Calculated properties

r2SCAN+rVV10 gives Cs2Ce2S5 (Cmce) a nearest neighbours (Ce–S) of 2.70 Å and a nearest neighbours (Cs–S) of 3.46 Å.
DFT-r2SCAN predicts that Ir2Sr3C (C2/c, No. 15) has a calculated band gap with spin-orbit coupling of 0.00 eV.
r2SCAN+U gives Mn3Cs4F10 (I4/mmm, No. 139) an electron density of states mass of 0.46 m_e, an effective density of conduction states at 300 K of 7.7e+18 per cm³, a distance to the next conduction band of its spin of 0.50 eV, a hole mass of 37 m_e, a hole density of states mass of 15 m_e and an effective density of valence states at 300 K of 1.5e+21 per cm³.
r2SCAN+rVV10 gives BiSn2In (Pmmn, No. 59) a shear modulus of 24.6 GPa, a Young's modulus of 64.0 GPa, a Poisson ratio of 0.30, a density of 8.28 g/cm³, a hydrostatic bulk modulus of 53.9 GPa and a universal anisotropy index of 1.7.
r2SCAN+U gives Li2NiCoP2O8 (P21/m, No. 11) an energy of formation of -2.3 eV/atom.
DFT-r2SCAN gives Sr2Ru5Ga9 (I4/mmm) a states at the Fermi level per eV per atom of its element (Sr 4d) of 0.36, a states at the Fermi level per eV per atom of its element (Ru 4d) of 0.59, a states at the Fermi level per eV per atom of its element (Ga 4s) of 0.023 and a states at the Fermi level per eV per atom of its element (Ga 4p) of 0.23.
r2SCAN+rVV10 predicts that InLiRbI3 (P21/m, No. 11) has a nearest neighbours (Li–I) of 2.70 Å, a nearest neighbours (In–I) of 3.19 Å and a nearest neighbours (Rb–I) of 3.61 Å.
DFT-r2SCAN gives Er2Mo2C3 (C2/m) a reflectance (450 nm) of 42 %, a reflectance (550 nm) of 43 %, a reflectance (633 nm) of 44 % and a reflectance (650 nm) of 45 %.
r2SCAN+rVV10 gives Rb2PdI2Cl2 (Pmm2) a distance to the next valence band of 0.03 eV.
DFT-r2SCAN predicts that RhGeS (P21, No. 4) has an elastic constant (C44) of 76.0 GPa, an elastic constant (C55) of 77.9 GPa, an elastic constant (C66) of 89.4 GPa, an elastic constant (C15) of 12.6 GPa, an elastic constant (C25) of -17.2 GPa and an elastic constant (C35) of -25.3 GPa.
DFT-HSE06 predicts that CuKO (I4/mmm, No. 139) has a calculated least direct gap of 2.92 eV and a calculated band gap with spin-orbit coupling of 2.90 eV.
DFT-r2SCAN gives Al4Pt2Sc (Pnma, No. 62) a colour CIELAB (L*) of 77, a colour CIELAB (a*) of 2, a colour CIELAB (b*) of 2 and a colour CIELAB (C*) of 3.
r2SCAN+rVV10 predicts that Sb-121 Mossbauer data on La6Sb5As (C2/m, No. 12) has a mean isomer shift against InSb of 1.03 mm/s.
DFT-r2SCAN predicts that MgGaAlGe (Pm) has an energy of formation of 0.0 eV/atom.
DFT-r2SCAN gives Au8Cu4Y (I4/mmm, No. 139) a plasma frequency of 5.03 eV, a rms Fermi velocity of 7.49 ×10⁵ m/s, a resistivity times mean free path of 15.5 ×10⁻¹⁶ Ω m², a lowest plasma frequency of 4.48 eV, a highest plasma frequency of 5.28 eV and a resistivity times mean free path along best axis of 14.6 ×10⁻¹⁶ Ω m².
DFT-r2SCAN gives GaFeGe (Fddd, No. 70) a plasma frequency of 3.34 eV, a rms Fermi velocity of 3.96 ×10⁵ m/s, a resistivity times mean free path of 18.9 ×10⁻¹⁶ Ω m², a lowest plasma frequency of 2.23 eV, a highest plasma frequency of 4.33 eV and a resistivity times mean free path along best axis of 11.9 ×10⁻¹⁶ Ω m².